{"formula": "H-transfer step from adsorbed CH₃CH₂CH₂ to the Mo(321) surface, CH₃CH₂CH₂* → CH₃CH₂CH* + H*", "xc": "RPBE//rev-vdW-DF2", "transition-state energy relative to the adsorbed reactant [eV]": 0.87}
{"formula": "reaction [MoOF₄(OH)]⁻(aq) ⇌ [MoO₂F₄]²⁻(aq) + H⁺(aq)", "xc": "r2SCAN-D4/SMD//B3LYP-D4 with no outer waters and a literature proton hydration energy", "remark": "the same calculation in ωB97M-V/SMD missed its lab check; the method's mean absolute error on like measurements is 4.0 log units", "pK_a at 25 °C": 0.6}
{"formula": "Ga-O hydrolysis step in acidic wet etching of Ga₂O₃ (modeled by the GaF₂(H₂O)-OGa(OH)₂(H₂O) cluster) with aqueous H₃O⁺", "case": "1 M etchant, +3 explicit H2O, hydrolytic cleavage", "xc": "r2SCAN-D4/SMD//B3LYP-D4", "remark": "this method missed its lab check; includes the metal's uptake of water; the metal may hold too few waters; forms with a further bridge, which can be much lower, were left out", "G(reactant complex) − G(separated reactants) at 25 °C [kJ mol⁻¹]": -33.3, "Gibbs energy of activation Δ‡G from separated reactants (gallium–oxygen bond cleavage, T = 25 °C) [kJ mol⁻¹]": 2.3, "ΔG(separated reactants → product complex) at 25 °C [kJ mol⁻¹]": -13.4}
{"formula": "N on O's site in amorphous InGaZnO4 (cooled at 3 K/ps)", "case": "at an O site originally bonded to Zn at 1.97 Å, In at 2.10 Å, In at 2.27 Å, In at 2.45 Å", "xc": "HSE06 (relaxed in HSE06)", "remark": "a learned potential made the glass; not checked against measurements, and a related check on crystals missed; one site in one model", "O vacancy filling energy relative to ½N₂ (q = 0 empty, q = -1 filled, EF at the CBM, negative if exothermic) [eV]": 0.49, "O vacancy filling energy relative to ½N₂ (q = +2 empty, q = -1 filled, EF at the CBM, negative if exothermic) [eV]": 0.47}
{"formula": "2H-tungsten diselenide", "case": "Bi_{Se}", "xc": "r2SCAN+rVV10 with HSE06 band edges", "remark": "such peaks were too low in GaN; this method missed its lab check on levels", "luminescence peak if a centre of charge 0 captures an electron radiatively [eV]": 1.09}
{"formula": "polar orthorhombic (Pca21) HfO2 with Y on 6.25% of the cation sites and compensating vacancies on 1.56% of the O sites", "case": "(111) film at +3% biaxial strain, one quasi-random Hf30Y2O63 cell", "xc": "r2SCAN+rVV10", "mean Bader charge on Y atoms [e]": 2.25, "mean Bader charge on Hf atoms [e]": 2.73, "mean Bader charge on O atoms [e]": -1.37}
{"formula": "vapor-phase ligand metathesis of WCl₅ with SiH₂Cl₂ giving WHCl₄ and SiHCl₃", "xc": "ωB97M-V//ωB97X-D3(BJ)", "remark": "not checked against measurements; strong spin-orbit coupling is left out", "298 K activation enthalpy for the doublet channel measured from the separated-reactant asymptote [kJ mol⁻¹]": 53.6}
{"formula": "the gas-phase dissociation AsFCl2 → AsCl2 + F", "xc": "ωB97M-V//ωB97X-D3(BJ)", "remark": "not checked against measurements", "bond cleavage energy at 0 K [eV]": 4.51}
{"formula": "isolated neutral Be–Pd diatomic system", "case": "head-on approach along the lowest potential curve found, at the stated c.m. energy", "xc": "scalar-relativistic Hartree-Fock", "remark": "not checked against measurements", "turning-point distance for a collision energy of 1000 eV [angstrom]": 0.358, "turning-point distance for a collision energy of 3000 eV [angstrom]": 0.2209}
{"formula": "methylated a-SiO₂ representing SiOCH, with surface densities of 2.8 nm⁻² for Si-CH₃ and 1.4 nm⁻² for OH", "case": "reaction O-H* + Hf(MeCp)2Me2 → O-Hf(MeCp)Me2* + MeCpH (Hf(MeCp)2Me2 = dimethylbis(methylcyclopentadienyl)hafnium), surface cell area 1.45 nm²", "xc": "rev-vdW-DF2//r2SCAN+rVV10", "remark": "r2SCAN+rVV10 missed its lab check on barriers; one patch of a glass that a learned potential made; the slab may have a lower form", "energy barrier with respect to the adsorbed state [eV]": 1.29, "saddle-point energy relative to the isolated reactants [eV]": 0.55}
{"formula": "ordered In₀.₇₅Al₀.₂₅As", "sg": "P4̄3m, no. 215", "case": "Crᵢ, ordered alloy", "xc": "DD-RSH-CAM", "remark": "a lower state may be missing; a charge may not be stable; this method missed its lab check on levels", "PL band width W(300 K) for electron capture by the +2 state [eV]": 0.22}
{"formula": "oxygen vacancy near the interface of a HfO₂/SiO₂ bilayer on (001)-oriented Si₀.₇₅Ge₀.₂₅ strained to the lattice parameter of Si", "case": "0.3 Å into the Si0.75Ge0.25 from interface 1, the upper (001) face of Si0.75Ge0.25 against SiO2, total charge 0, reaction: among the atoms of Si-Si + HCl, a step that breaks Si-Si and O-H and forms Si-H and Si-H", "xc": "RPBE", "remark": "one path at one site in one model; a more direct path may be much lower; not checked against measurements", "activation barrier in the forward direction [eV]": 1.74}
{"formula": "a-InGaZnO (In:Ga:Zn = 3:1:1)", "case": "random O atom, no defects introduced", "xc": "r2SCAN with half a core hole", "remark": "such values missed their lab check; a learned potential made the glass", "O K-edge XAS leading-edge position at a cross section of 0.25 Mb, averaged across 32 absorbing sites, with 1 eV broadening and energies calibrated to the measured ZnO peak [eV]": 531.71, "photon energy at which the O K-edge absorption cross-section rises to 0.25 Mb (lowest of 32 sites, 1 eV broadening, calibrated on the experimental ZnO peak) [eV]": 530.55, "maximum O K-edge absorption onset over 32 sites (cross-section threshold 0.25 Mb, 1 eV broadening, calibrated to the measured ZnO peak) [eV]": 533.06, "O K-edge NEXAFS onset scatter (1σ, N = 32 sites) [eV]": 0.52, "photon energy at which the O K-edge cross-section first reaches 0.25 Mb, averaged over the 8 sites bonded to 2 In and 1 Ga (1 eV broadening, calibrated to the measured ZnO peak) [eV]": 531.87, "average K-edge X-ray absorption threshold of the 3 oxygen sites bound to 2 In, 1 Ga and 1 Zn, taken where the cross section reaches 0.25 Mb with 1 eV broadening and calibration against the measured peak of ZnO [eV]": 532.18}
{"formula": "interstitial H near the a-HfO₂/a-SiO₂ interface", "case": "within amorphous SiO₂, 2.5 Å off interface 2, attached to 1 O in charge state q = +1, to 1 Si in charge state q = -1, electron chemical potential at the VBM of a-HfO₂, H₂ molecules as reference", "xc": "r2SCAN meta-GGA", "remark": "one site in one model; includes a wider rearrangement of the stack; the H stays a proton, with its electrons on the stack's own atoms; not checked against measurements", "formation energy, charge state 0 [eV]": 1.64}
{"formula": "BuSH adsorbed on bare NiSi(010), in the setting Pnma, whose b is the shortest axis", "case": "intact molecule, surface coverage 0.89 nm^-2", "xc": "rev-vdW-DF2", "remark": "may include a relaxation of the slab itself; the thin slab distorts; the surface is metastable, as it has a lower form; at best metastable, as a reacted form is lower in r2SCAN+rVV10", "shortest adsorbate–surface S–Ni distance [angstrom]": 2.28}
{"formula": "reaction C6H6* → cyclo[CCHCHCHCHCH]* + H* on Si-terminated C54-TiSi2(111) precovered with 18.4 Si per nm²", "case": "supercell area of 1.36 nm²", "xc": "rev-vdW-DF2", "remark": "this method missed its lab check on clean surfaces' barriers; the surface itself rearranges; the layer rearranges into a lower form than its reference; an adsorbed state may be short-lived; the layer is metastable; only an estimate, as no saddle converged", "transition-state energy relative to the adsorbed reactant [eV]": 0.70, "reverse Ea relative to isolated adsorbed products [eV]": 1.92}
{"formula": "LuPd₂Si", "sg": "Pnma, no. 62", "case": "r²SCAN geometry, cell setting with c < b < a", "xc": "LAK + Boltzmann transport with a constant mean free path", "remark": "the same calculation in r2SCAN missed its lab check; so anisotropic that a polycrystal's value can lie far from the mean", "ordinary RH (B ∥ a, B → 0, 295 K) [×10⁻¹⁰ m³/C]": -3.65, "low-field ordinary Hall constant at 295 K for a field applied along the b direction (positive if hole-like) [×10⁻¹⁰ m³/C]": -1.83, "low-field ordinary RH (295 K, H ∥ c) [×10⁻¹⁰ m³/C]": -5.66, "direction-averaged ordinary low-field Hall coefficient RH at 295 K (negative for electrons) [×10⁻¹⁰ m³/C]": -3.71}
{"formula": "heavily selenium-doped GaN (P63mc, 2.78% of the nitrogen replaced, 1.2×10²¹ dopant atoms/cm³)", "case": "periodic charge-neutral doping, pristine r2SCAN lattice constants, SOC not included", "xc": "LAK on r2SCAN geometries", "remark": "not checked against measurements", "EF − EC (rigid-band approximation, undoped host at the same electron concentration) [eV]": 1.299, "electronic density of states at EF from the undoped band structure, rigidly filled with the same number of conduction electrons [per eV per cm³]": 2e+21}
{"formula": "bare (0001) surface of α-Al₂O₃", "case": "Cl atom (in Cl5Si2; bonded to Si, and to Al of the surface; Cl-Si 2.39 Å, Cl-surface Al 2.39 Å) of reacted Si2Cl6 (split into Cl5Si2 (on Al and O) and Cl (on Al)), surface coverage 0.73 nm⁻²", "xc": "HSE06 ΔSCF on r2SCAN+rVV10 geometries", "remark": "not checked against measurements; other products may be lower", "Cl 2p3/2 binding energy minus that of Cl bonded to Si in gaseous Si₂Cl₆ [eV]": -2.70}
{"formula": "a free-standing (101) film of 5 cation layers cut from tetragonal (P42/nmc) HfO2", "case": "indexed on a 3.6 × 3.6 × 5.2 Å cell, with 6 H2O taken up on each face per 45 Å² cell", "xc": "r2SCAN+rVV10", "remark": "not checked against measurements", "mean QTAIM charge of the cations in cation plane 1 from the surface (top and bottom averaged) [e]": 2.67, "mean QTAIM charge of the cations in cation plane 2 from the surface (top and bottom averaged) [e]": 2.67, "mean QTAIM charge of the cations in cation plane 3 from the surface (top and bottom averaged) [e]": 2.67}
{"formula": "H-transfer step from adsorbed CHNH₂ to the Ru(101̄5) surface, CHNH₂* → CHNH* + H*", "xc": "harmonic transition-state theory on optB88-vdW//rev-vdW-DF2", "remark": "the same calculation in rev-vdW-DF2 missed its lab check on barriers", "log10 k_fwd (s⁻¹) at 200 °C": 6.2, "log10 k_fwd (s⁻¹) at 300 °C": 7.4, "log10 k_fwd (s⁻¹) at 400 °C": 8.2, "log10 of the reverse reaction rate per site in s⁻¹ at unit coverages and 300 °C": 0.8}
{"formula": "gaseous MoCpH", "case": "name: (cyclopentadienyl)hydridomolybdenum", "xc": "ωB97M-V//ωB97X-D3(BJ)", "remark": "a ground state's spin is unsure", "electronic energy of the quintet relative to the triplet [eV]": 0.09}
{"formula": "zinc-blende InP", "sg": "F-43m", "case": "Ru on In's site", "xc": "r2SCAN+rVV10 with HSE06 band edges", "remark": "less sure for a partly filled d or f shell", "trap level Et − Ev (+/0) [eV]": 0.89, "trap depth Ec − Et (+/0) [eV]": 0.53}
{"formula": "MoF₆/TiN(100), clean surface", "case": "intact molecule, surface coverage 0.86 nm^-2", "xc": "rev-vdW-DF2", "remark": "the same calculation in r2SCAN+rVV10 missed its lab check", "binding energy to the surface (negative if bound) [eV]": -4.06}